DFT results

| compound | symmetry | case | theory | remark | log10 of the vacancies per host atom needed to trap half of the O (100 °C) | log10 of the vacancies per host atom needed to trap half of the O (400 °C) | log10 of the vacancies per host atom needed to trap half of the O (800 °C) |
|---|---|---|---|---|---|---|---|
| titanium silicocarbide | P63/mmc, no. 194 | bound O–vacancy pair, with the vacancy on the C site, | RPBE on rescaled r²SCAN geometries | not checked against measurements; the lowest interstitial has a host atom off its site, which may take a high barrier to reach | -41.4 | -22.9 | -14.3 |
| dimolybdenum carbide | Pbcn, no. 60 | bound O–vacancy pair, with the vacancy on the C site, | r2SCAN | not checked against measurements; the lowest interstitial has a host atom off its site, which may take a high barrier to reach; in the undisturbed crystal it would dissolve less, bind to vacancies more strongly and perhaps move faster | -18.8 | -10.6 | -6.8 |